Rh2NiGe(1 1 0) surface (space group Fm-3m, No. 225), 8.3 Å thick film by DFT (PBEsol) -> surface energy per unit area 1.83 J/m²
Mg8Ag2In (space group Imm2, No. 44) by DFT (PBEsol) -> electronic density of states near the Fermi level (within about 0.4 eV) 0.341 states/eV per atom
TaMn3 (space group P3m1, No. 156), neutral Ta vacancy defect (next to 12 Mn and 4 Ta), 36-atom simulation cell by r2SCAN meta-GGA (remark: not the ground state; doubtful) -> largest single-site spin moment (m_max) 3.620 μ_B
HfNbCSn(10-10) surface (space group P63mc, No. 186), 8.4 Å thick film by DFT (PBEsol) -> calculated band gap Eg 0.00 eV